Simulation summary

| crystal | space group | system | theory | remark | result |
|---|---|---|---|---|---|
| reaction Ru(tmm)(CO)3* → Ru(tmm)(CO)2* + CO* on Ru(0001) precovered with 7.5 CO per nm² | - | 1.59 nm² cell, tmm: trimethylenemethane | RPBE//rev-vdW-DF2 | an earlier saddle may be higher | saddle-point energy with respect to the gaseous reactant 1.48 eV |
| the gas-phase protolysis BH2CH3 + H2 → BH3 + CH4 | - | - | r2SCAN-D4//ωB97X-D3(BJ) | the same calculation in ωB97M-V missed its lab check on activation energies | H(TS) − H(separated reactants) at 298 K on the singlet (S = 0) surface 55.3 kJ mol⁻¹ |
| hydroxylated anatase TiO$_2$(001) at a terminal OH coverage of 4.7 nm⁻² | - | Ti atom (in C8H20N2Ti; bonded to 2 N, and to 2 O of the surface) of the adsorbed product of the step O-H* + O-Ti(NEt2)3* → (O)2Ti(NEt2)2* + HNEt2 (earlier: Ti(NEt2)4 binds at O-H and loses NEt2 as HNEt2), surface coverage 0.78 nm⁻² | r2SCAN on r2SCAN+rVV10 geometries | the real surface's full reconstruction is left out; the product may have lower forms | ground-state QTAIM charge of Ti 2.13 e; Ti Bader charge (core-hole state, incl. hole charge) 1.89 e; adsorbate Bader electron gain in the core-hole state (overstates charge transfer) 0.50 |
| interstitial In near the interface of amorphous Al2O3 on amorphous InGaZn4O7 | - | 1.6 Å into the amorphous InGaZn4O7 from interface 2, bonded to 5 O at charge +3, bonded to 4 O + 1 Zn at charge +1 | HSE06 | one site in one model; one charge is only metastable; the glass itself may hold the carrier; includes a wider rearrangement of the stack; the defect moves or rebonds away from this site; not converged with the cell's size; its depth differs with its charge; this method missed its lab check | (+3/+1) charge transition level above the VBM of amorphous Al$_2$O$_3$ 2.70 eV; E$_c$ − E(+3/+1), amorphous Al$_2$O$_3$ 2.74 eV |
| amorphous In-Zn-O with In:Zn = 1:2 | - | O atom (of a hydroxyl; neighbours In at 2.17 Å (which has 6 O), In at 2.18 Å (6 O), Zn at 2.19 Å (4 O); H at 0.970 Å; 0.97 Å from the defect) at an O vacancy holding two H (charge +2; as one H on metal and a hydroxyl; the missing O was bonded to 1 In and 3 Zn; nearest metals Zn at 1.7 Å, In at 1.9 Å, Zn at 2.2 Å, Zn at 2.7 Å and In at 3.3 Å) | HSE06 ΔSCF on r2SCAN geometries | a learned potential made the glass; without the cell's charged background, about 0.2 eV higher per unit of positive charge | O 1s BE shift vs. mean O BE of the defect-free film 1.99 eV |
| CH$_2$N* → HCN* + H* on N-precovered, Si-terminated Mo$_3$Si(110) (11.8 N/nm²) | - | surface cell area 1.35 nm² | optB88-vdW//rev-vdW-DF2 | not checked against measurements; the surface itself rearranges; the layer rearranges into a higher form than its reference, and a lower one may exist; the layer has a lower arrangement that the search missed; may include a further rebuilding of the surface | surface reaction energy ΔE, each adsorbate in its own cell -0.10 eV |
| N_O in amorphous Ga-Zn oxide (Ga:Zn = 1:2) | - | site-averaged | DD-PBE0 | a learned potential made the glass; not checked against measurements, and a related check on crystals missed; a single hole may be bound too weakly | effective U parameter (correlation energy) 0.31 eV |
| an In vacancy with added 3 H near the interface of amorphous HfO2 on amorphous In2O3 | - | 3.0 Å into the amorphous In2O3 from interface 1 | TASK | one site in one model; one charge is only metastable; the glass itself may hold the carrier; includes a wider rearrangement of the stack; the same calculation in HSE06 missed its lab check | (+4/+3) charge transition level above the VBM of amorphous In$_2$O$_3$ -0.34 eV |
| the reaction Rh(MeCp)(chd)* → Rh(MeCp)* + chd* on Rh(211) precovered with 7.9 NH per nm² | - | 1.78 nm² cell, chd: 1,3-cyclohexadiene | harmonic transition-state theory on RPBE//rev-vdW-DF2 | DFT didn't follow the whole path; may be too fast, as any rise to the separated fragments isn't counted; the reactant is unbound in this method, so this means little | log₁₀ of the forward rate constant k$_f$ (s⁻¹) at 200 °C -11.8; log₁₀ of the forward rate constant k$_f$ (s⁻¹) at 300 °C -7.4; log₁₀ of the forward rate constant k$_f$ (s⁻¹) at 400 °C -4.3 |
| OSG (SiCOH) with one methyl group per Si atom (modeled as Si$_{22}$C$_{22}$O$_{33}$H$_{66}$) | - | reaction Si-O + H2S → Si-SH + H-O of one molecule with one Si-O bond, single typical site: bond length 1.63 Å, Si under attack with 3 O and 1 C neighbors, departing O with 2 Si neighbors and a bond angle of 133° | r2SCAN+rVV10 | barely checked against measurements; the glass is a bond-switching model; probably about 0.2 eV too low, to judge by coupled cluster on molecules | energy of the transition state with respect to the separated reactants (free molecule and glass) 1.71 eV; energy barrier relative to the most stable pre-reaction complex at the bond 1.74 eV |
| rupture of the Si–N linkage of Si(NH$_2$)(OH)$_2$-N(SiH$_3$)$_2$, a molecular model of silicon nitride, by HF together with H$_3$PO$_4$ in aqueous medium | - | 3 additional explicit water molecules, 1 M preassociated etchant, associative pathway | ωB97M-V/SMD//B3LYP-D4 | this method missed its lab check; probably overstates the barrier, as another protonated group would leave first; ωB97M-V's Si-N barriers are far below those from measured etch rates | effective activation Gibbs energy at 25 °C (maximum rise above the lowest preceding minimum, reactants included) 27.9 kJ mol⁻¹; lg(k/s⁻¹) per bond from Eyring theory at 25 °C and c(preassociated etchant) = 1 mol/L 7.9 |
| GaSb (gallium antimonide) | - | antimony on the gallium site (SbGa), spin state with total moment 0 μB for defect charge +2 and 1 μB for defect charge +1 | HSE06 | - | configuration-coordinate difference ΔQ between the q = +2 and q = +1 equilibrium geometries 1.97 amu^½ Å; largest atom displacement on changing charge state, +2/+1 0.07 angstrom |
| H-terminated Si$_{0.5}$Ge$_{0.5}$(100)-(2×1) (one H per dimer atom) | - | surface Si atom (bonded to 3 Ge, and to Ti of the adsorbate; level with the adsorbate-free surface's top heavy atom) beside the adsorbed product of the step Si-H* + TiCl4 → Si-TiCl3* + HCl, surface coverage 0.82 nm⁻² | r2SCAN on r2SCAN+rVV10 geometries | one random arrangement of the alloy; the product may have lower forms | ground-state QTAIM charge of Si 0.03 e; Si Bader charge (core-hole state, incl. hole charge) -0.72 e |
| clean GaAs(110) (ε$_∥$ = −3.0%) | - | reaction Ga(CH3)3(g) → Ga(CH3)2* + CH3* (dissociative adsorption; Ga(CH3)2 goes to the As atom and CH3 to the Ga atom) at two bonded surface atoms (bare Ga and bare As), 1.27 nm² surface cell | r2SCAN+rVV10 | this method missed its lab check on barriers; no saddle was found; the barrier from the intact adsorbed state is unknown | activation energy from the start of the reaction path 0.00 eV |
| an adlayer of N(CH3)2 on Al-terminated NiAl(100) | - | 1.0 nm² cell | rev-vdW-DF2 | - | work function at an adsorbate density of 1.0 nm⁻² 3.61 eV; average net Bader charge on each adsorbate at 1.0 nm^-2 -0.93 e; work function at an adsorbate density of 2.0 nm⁻² 3.16 eV; average net Bader charge on each adsorbate at 2.0 nm^-2 -0.95 e; work function at an adsorbate density of 3.0 nm⁻² 2.83 eV; average net Bader charge on each adsorbate at 3.0 nm^-2 -0.94 e |
| amorphous-phase Ga$_2$O$_3$ | - | O atom (bonded to 3 Ga at 1.85 to 1.91 Å) (the higher in coupling of 2 such), undefected host, quenched structure no. 6 | r2SCAN | such values missed their lab check; a learned potential made the glass | C_Q (e²qQ/h) of ¹⁷O 6.61 MHz; quadrupolar asymmetry parameter η$_Q$ 0.15 |
| pristine (100) face of MgO | - | ordered monolayer of the sulfonic acid C4H10O3S (R-SO3H → RSO3* + H*, R = butyl, H* on a surface anion), packing density 3.25 molecules/nm², 2 per supercell | rev-vdW-DF2 | not checked against measurements | per-molecule reaction energy ΔE$_r$ (from the uncoated surface and gaseous reactant, ΔE$_r$ < 0 favorable) -2.26 eV; area-normalised energy of reaction between the uncoated substrate and the vapour (negative when exothermic) -7.3 eV/nm² |
| monoclinic HfO$_2$ | P2$_1$/c, no. 14 | silicon-tungsten pair (SiHf–WHf), spin state with total moment 1 μB for defect charge +3 and 0 μB for defect charge +2 | HSE06 | the same atoms are lower as another defect; from an extrapolated curve; such barriers missed their lab check, and real ones can be far lower | classical electron-capture energy barrier from the crossing of the configuration-coordinate curves, initial charge +3 2.25 eV |
| ZnO (zinc oxide) | P6$_3$mc, no. 186 | WZ, [2$\bar{1}$$\bar{1}$0] compression, other σ$_{ij}$ = 0 | r2SCAN | - | true compressive stress at 0.8% compression 1.00 GPa; true compressive stress at 2% compression 2.45 GPa; true compressive stress at 4% compression 4.98 GPa; true compressive stress at 6% compression 7.72 GPa; true compressive stress at 8% compression 10.7 GPa; true compressive stress at 10% compression 14.1 GPa |
| bare Mo(110) slab | - | Al atom (in C2H6Al; bonded to 2 C, and to 3 Mo of the surface) of the adsorbed product of the step AlHMe2 → AlMe2* + H*, surface coverage 0.89 nm⁻² | r2SCAN on r2SCAN+rVV10 geometries | the product may have lower forms | ground-state QTAIM charge of Al 1.74 e; Al Bader charge (core-hole state, incl. hole charge) 0.86 e; adsorbate Bader electron gain in the core-hole state (overstates charge transfer) 1.60 |
| a Ge vacancy near the interface of SiO2 on Si0.5Ge0.5(001) strained to Si | - | 4.9 Å into the Si0.5Ge0.5 from interface 1, at a site bonded to 2 Ge + 2 Si, Fermi level at the VBM of Si0.5Ge0.5, against Ge | HSE06 | one site in one model; the defect moves or rebonds away from this site; its rebonding leaves an atom further out short of a bond; not converged with the cell's size; not checked against measurements | formation energy of the defect with charge q = -2 3.78 eV |
| amorphous oxide with a metal composition of In:Ga:Zn = 3:2:1 | - | O atom (bonded to 2 In and 1 Ga; 2.79 Å from the defect) at an O vacancy holding two H (charge +2; as one H on metal and a hydroxyl; the missing O was bonded to 1 In, 1 Ga and 1 Zn; nearest metals Zn at 1.9 Å, Ga at 1.9 Å, In at 2.3 Å, Ga at 3.3 Å and In at 3.7 Å) | LAK on r2SCAN geometries | such values missed their lab check; a learned potential made the glass | C_Q (e²qQ/h) of ¹⁷O 4.66 MHz |
| GaN (gallium nitride) | - | manganese at the gallium position (MnGa), charge +1, spin 3/2, about Cs symmetry, nucleus: Ga with 4 N at 1.93 to 1.95 Å, 3.23 Å from the atom with the most spin, mean of 2 alike | PBEsol on HSE06 geometries | the isotropic part lacks core polarization | gallium-69 contact hyperfine constant 26.9 MHz; Ga-69 dipolar hyperfine constant A$_{dip}$ (A∥ = A$_{iso}$ + 2A_dip) 2.00 MHz |
| one Ti atom replacing an N atom in the topmost plane of the TiN(100) surface | - | Ti moves off-site on relaxation | BEEF-vdW on rescaled rev-vdW-DF2 geometries | the same calculation in rev-vdW-DF2 missed its lab check on pure metals; magnetic, but relaxed without spin; metastable, as the impurity lies lower away from the site; reference state: run without spin, though it may be magnetic | segregation energy ΔE$_{seg}$ referenced to a like site 4.3 Å beneath the surface (negative values favour this site) -3.95 eV |
| tetragonal TiSrO$_3$ | I4/mcm, no. 140 | osmium at the titanium position (OsTi), charge +3, spin 1/2, about C1 symmetry, nucleus: O with 1 Os at 1.87 Å, 1 Ti at 2.16 Å and 2 Sr at 2.81 to 2.82 Å, 1.87 Å from the atom with the most spin, mean of 2 alike | r2SCAN on HSE06 geometries | some of the distortion may be the host's own | spin density integrated over the atom's Voronoi cell 0.108 electrons |
| zinc-blende ZnS(110) with 1 ML of H$_2$S (one per surface Zn), one-third dissociated into SH and H | - | band of the S-H stretch of hydrogen-bonded SH2 bonded to Zn (the lower in wavenumber of 2 such; one mode per cell), cell area 1.2 nm² | r2SCAN+rVV10 | - | average length of the stretching bonds 1.390 angstrom; longitudinal Cartesian force constant between the bonded atoms 16.7 eV/Å²; H-bond contact distance between H and S 2.25 angstrom |
| amorphous In-Ga-O with In:Ga = 1:5 | - | O atom (bonded to 3 Ga; 3.17 Å from the defect) at interstitial H (charge +1; as a hydroxyl; nearest metals Ga at 2.3 Å, Ga at 2.6 Å, Ga at 2.8 Å, Ga at 2.8 Å and Ga at 2.8 Å) | r2SCAN | not checked against measurements; a learned potential made the glass; without the cell's charged background, about 0.2 eV higher per unit of positive charge; with the core hole its sign may differ | initial-state O 1s core-level binding energy shift relative to the O average in the defect-free film 0.29 eV; initial-state O 1s core-level shift (CLS) from the same atom's binding energy in the pristine structure 0.15 eV |
| amorphous In-Zn-O with In:Zn = 1:1 | - | O atom (bonded to 2 In and 2 Zn; 3.62 Å from the defect) at interstitial H (charge -1; as a hydroxyl; nearest metals Zn at 2.3 Å, Zn at 2.5 Å, In at 2.8 Å, Zn at 3.3 Å and In at 3.3 Å) | r2SCAN | not checked against measurements; a learned potential made the glass; it may ionize in a larger cell; metals trap two of the electrons, and in HSE06 such forms are almost never as stable as charge +1; without the cell's charged background, about 0.2 eV higher per unit of positive charge; with the core hole its sign may differ | initial-state O 1s core-level binding energy shift relative to the O average in the defect-free film 0.26 eV; initial-state O 1s core-level shift (CLS) from the same atom's binding energy in the pristine structure 0.15 eV |
| gaseous MoCl(NCMe)2 | - | name: bis(acetonitrile)chloromolybdenum | ωB97X-D3(BJ) | - | Hirshfeld charge on Mo 0.62 e; Hirshfeld charge on Cl -0.24 e; Hirshfeld charge on each acetonitrile ligand -0.19 e; Hirshfeld ρ$_s$(Mo) 0.89; Hirshfeld ρ$_s$(Cl) 0.05; Hirshfeld spin population on each acetonitrile ligand 0.03 |
| bare Cu(111) | - | Cl atom (in BCl2; bonded to B) of the adsorbed product of the step BCl3 → BCl2* + Cl*, coverage 1.14 per nm² | r2SCAN on r2SCAN+rVV10 geometries | the product may have lower forms | ground-state QTAIM charge of Cl -0.66 e; Cl Bader charge (core-hole state, incl. hole charge) -0.07 e; adsorbate Bader electron gain in the core-hole state (overstates charge transfer) 0.68 |
| elementary step CNH* → NH* + C* on Ni$_2$Al$_3$(10$\bar{1}$1) with Al termination | - | - | harmonic transition-state theory on rev-vdW-DF2 | this method missed its lab check on barriers | log₁₀ of the forward rate constant k$_f$ (s⁻¹) at 200 °C 2.8; log₁₀ of the forward rate constant k$_f$ (s⁻¹) at 300 °C 4.6; log₁₀ of the forward rate constant k$_f$ (s⁻¹) at 400 °C 5.9; 300 °C reverse rate constant per site at unit coverages, log10(k/s⁻¹) -9.5 |
| bare Ge(100) slab with p(2×2) dimer buckling | - | O atom (in C5O5W; bonded to C; 5.1 Å above the adsorbate-free surface's top heavy atom) of reacted W(CO)6 (split into C5O5W (on Ge) and CO (on Ge)), surface coverage 0.78 nm⁻² | HSE06 ΔSCF on r2SCAN+rVV10 geometries | its lab check passed, but had no case like this; other products may be lower; less sure, as electrons probably drifted into a level that the hole pulls down | O 1s BE (vs. E$_{vac}$ of the adsorbate-free surface, one-point calibration to experiment) 537.15 eV |